Calculated properties

At the r²SCAN level, Zn substituting for Si (ZnSi) in zinc-blende Ge0.5Si0.5 (ordered cell, defect charge -2) shows a distance between Zn and its 4 nearest Ge neighbours of 2.38 angstrom and a radial force constant kr between Zn and each of its 4 nearest Ge neighbours of 6.2 eV/Å².